Calculated properties

Sc<sub>2</sub>NiAg [Fm-3m, #225]; PET-OMat-S (machine-learned potential); lowest zone-centre optic mode frequency (negative when imaginary) 61.76 1/cm
Ni<sub>3</sub>Sb [P6<sub>3</sub>/mmc, #194]; PBEsol; ΔE<sub>f</sub> -0.17 eV per atom; vs experimental value: Ni3Sb (δ, Pmmn): formation enthalpy = -75.3 kJ/mol